{"formula": "WHfN", "sg": "P3m1", "case": "keeping the HfWC lattice", "xc": "DFT (r2SCAN)", "300 K lattice-scattering resistivity in the basal plane [micro-ohm cm]": 39.27, "phonon contribution to the c-axis resistivity at 300 K [micro-ohm cm]": 24.59, "λep": 0.733, "average distance an electron travels between collisions at 300 K [nm]": 3.913}